B3LYP-D4/C-PCM with no outer waters predicts that [WF5(H2O)]- in aqueous media (octahedral coordination, spin triplet) has a minimum tungsten-to-fluorine bond distance of 1.962 Å, a longest W–F bond distance of 2.003 Å and a d(W–OH2) of 2.199 Å.
DD-PBE0 predicts that O at an interstitial site in amorphous In-Ga-Zn oxide (In:Ga:Zn = 1:2:1 at. ratio) (where, in charge state 0, a peroxide bond joins an O lying 2.03 Å from Zn and 2.17 Å from In to an O lying 2.18, 2.25 and 2.52 Å from three In atoms, EF at the conduction band bottom, referenced to half the energy of O2) (remark: a learned potential made the glass; not checked against measurements, and a related check on crystals missed; one site in one model; a lower form exists) has a formation energy of the defect in the -2 charge state of -3.09 eV.
GGA-PBEsol predicts that the band of the N-H stretch of weakly hydrogen-bonded NH bonded to two Si (one mode per cell) at the reacting site after the step N-H* + SiCl4 → N-SiCl3* + HCl on β-Si3N4(0001) with surface densities of 6.0 nm⁻² for NH2 and 6.0 nm⁻² for NH (A_cell = 1.5 nm²) (remark: not checked against measurements; the product may have lower forms; rough, from few k-points) has a sum of the two in-plane components of the infrared intensity per cell of 110 km/mol.
r2SCAN+rVV10 predicts that the reaction Hf(acac)3* + F* + Sn(acac)2(g) → Hf(acac)4* + SnF(acac)(g) at a top Hf atom (originally bonded to 6 F) on (-111) facet of HfF4 (A = 1.78 nm² per surface cell) (remark: not checked against measurements; a state may be metastable; crowded by its periodic images) has a reaction energy of the ligand's uptake of 0.09 eV.
r²SCAN predicts that interstitial S in TiAlN2 (I41/amd) (most stable site, S takes a site of N and pushes that atom out, S next to 3 Al and 3 Ti and 2 N, host N displaced off the lattice sites) (remark: rough, from a coarse k-mesh) has a V_rel of 21.9 Å^3.
HSE06 ΔSCF on r2SCAN+rVV10 geometries gives a Si atom (in Cl2HSi; bonded to H and 2 Cl, and to N of the surface) of reacted SiHCl3 (split into Cl2HSi (on Ga and N) and Cl (on Ga)) on pristine GaN(10-10) (at a coverage of 1.01/nm²) (remark: its lab check passed, but had no case like this; other products may be lower) an EB(Si 2p3/2) (adsorbate-free surface E_vac = 0, calibrated to one experimental line) of 107.56 eV.
RPBE ΔSCF on r2SCAN+rVV10 geometries gives a Co atom (bonded to 7 C, and to 2 Co of the surface) of intact adsorbed CoCp(CO)2 on adsorbate-free Co (0001) facet (at a coverage of 1.19/nm²) (remark: its lab check passed, but had no case like this; its calibration, in a metal, may not carry over; less sure for a transition metal in a compound) a Co 2p3/2 core-level binding energy relative to EF (calibrated against one experimental peak) of 779.11 eV.
harmonic transition-state theory on r2SCAN+rVV10//rev-vdW-DF2 gives decomposition of RuO4* to RuO3* + O* on Ru/Si-terminated RuSi(110) in the CsCl structure type, preloaded with 14.4 Si/nm² (lateral cell area: 0.97 nm²) (remark: the same calculation in rev-vdW-DF2 missed its lab check on clean surfaces' barriers; the surface itself rearranges; the barrier may be far too high, as the top wasn't joined to the reactant; no saddle, as the path falls straight to the products; may be too fast, as any rise to the separated fragments isn't counted; further bonds break past the saddle) a common logarithm of the reaction probability per molecule striking the surface from the gas at 300 °C of 0.0.
RPBE predicts that IrSi (Pnma) (MnP-type structure, axes b < a < c, in shear on (100) along [010], other stresses relaxed) (remark: the same calculation in r2SCAN missed its lab check) has an ideal shear strength (first maximum of the true stress) of 8.07 GPa.
r²SCAN gives vacancy-mediated vanadium diffusion in Ti3SiC2 (P6_3/mmc) (on the Si sublattice, in a pair with one Si vacancy) (remark: not checked against measurements; activation energies built on it missed their lab check) a barrier to migration parallel to the (001) plane of 1.08 eV and a highest saddle-point energy for solute jumps, relative to the most stable solute–vacancy pair of 1.08 eV.
r²SCAN gives interstitially incorporated Be in amorphous WSi2 (relaxed from the largest voids, site-averaged) (remark: a learned potential made the glass) a Be magmom, relaxed site of 0 μ_B and a shortest Be–X distance (X = any atom), relaxed geometry of 2.26 Å.
HSE06 on r2SCAN geometries gives an O atom (bonded to 4 Zn; 2.77 Å from the defect) at an O vacancy (charge 0; the missing O was bonded to 4 Zn; nearest metals Zn at 1.7 Å, Zn at 1.8 Å, Zn at 1.9 Å, Zn at 2.1 Å and Zn at 3.2 Å) in amorphous In-Zn oxide (In:Zn = 1:5) (remark: such values missed their lab check; a learned potential made the glass; it may ionize in a larger cell) a C_Q(¹⁷O) of -2.14 MHz.
r²SCAN predicts that Si at an Nb site in a-NbN (mean value over the sites sampled) (remark: not checked against measurements; a learned potential made the glass) has a substitution energy with bulk Si and bulk Nb as reference states of 1.99 eV.
r²SCAN predicts that an O atom (bonded to 1 In and 2 Ga; 3.41 Å from the defect) at an O vacancy (charge 0; the missing O was bonded to 2 In and 1 Ga; nearest metals In at 1.6 Å, Ga at 1.8 Å, In at 2.7 Å, Ga at 3.0 Å and Ga at 3.3 Å) in amorphous In-Ga-O with In:Ga = 1:2 (remark: such values missed their lab check; a learned potential made the glass) has a C_Q(¹⁷O) of 4.70 MHz and an EFG asymmetry parameter η of 0.38.
r2SCAN+rVV10//rev-vdW-DF2 gives the reaction Al(acac)(CH3)* → Al(acac)* + CH3* on Al-terminated Ni2Al3(10-11) (acac: acetylacetonate) (remark: the same calculation in rev-vdW-DF2 missed its lab check; only an estimate, as no saddle converged) an ETS − EIS, with the adsorbed reactant as initial state of 1.11 eV.
DD-RSH-CAM gives Nb on Al's site in GaAl3P4 (P-43m) (an ordered alloy) (remark: less sure for a partly filled d or f shell) a (2+/+) thermodynamic transition level above the valence band edge of 0.34 eV, a (2+/+) thermodynamic transition level below the conduction band edge of 2.12 eV, a (+/0) thermodynamic transition level above the valence band edge of 0.97 eV and a (+/0) thermodynamic transition level below the conduction band edge of 1.49 eV.